First-principles data

Q: What does PBEsol give for an isolated Ru adatom on Cu(100) whose top layer contains Zn at a fraction of 1/4 (remark: not checked against measurements; the added element's arrangement is assumed)?
A: The hopping diffusion barrier in the easiest direction is 1.013 eV and the barrier for exchange with a surface atom is 0.598 eV.